formula, symmetry, system, theory, interatomic distance of the most elongated Ge-Be neighbor pair at 0% strain in tension [angstrom], interatomic distance of the most elongated Ge-Be neighbor pair at 1% strain in tension [angstrom], interatomic distance of the most elongated Ge-Be neighbor pair at 2.5% strain in tension [angstrom], interatomic distance of the most elongated Ge-Be neighbor pair at 5% strain in tension [angstrom], interatomic distance of the most elongated Ge-Be neighbor pair at 7.5% strain in tension [angstrom], interatomic distance of the most elongated Ge-Be neighbor pair at 10% strain in tension [angstrom]
Ge, Fd-3m, "ordered alloy with Be on 1 of 16 Ge sites, neutral Ge15Be cell of symmetry R3m, in tension along [111], other stresses relaxed", r²SCAN, 2.274, 2.285, 2.293, 2.299, 2.324, 2.372